First-principles data

Calculations on Gd<sub>3</sub>Pd<sub>7</sub>P<sub>4</sub> (space group C2/m, no. 12) with r²SCAN yield a DOS at the Fermi level of 0.55 per eV per atom.

Calculations on Na<sub>2</sub>MnIr<sub>2</sub>S<sub>6</sub> (space group C2/m, no. 12) with HSE06 yield a calculated smallest valence-to-conduction band separation at the same k-point of 1.04 eV and a calculated fundamental gap including spin–orbit effects of 0.85 eV.

Calculations on FeNi (space group C2/m, no. 12) with r²SCAN yield a spectral reflectance R(λ) at 450 nm of 59 %, a spectral reflectance R(λ) at 550 nm of 62 %, a spectral reflectance R(λ) at 633 nm of 64 % and a spectral reflectance R(λ) at 650 nm of 64 %.

Calculations on Sr<sub>3</sub>MgGa<sub>2</sub> (space group P4/mmm, no. 123) with r²SCAN yield a Sr 4d PDOS at E<sub>F</sub> (states/eV/Sr atom) of 0.55, a Ga 4s PDOS at E<sub>F</sub> (states/eV/Ga atom) of 0.024 and a Ga 4p PDOS at E<sub>F</sub> (states/eV/Ga atom) of 0.72.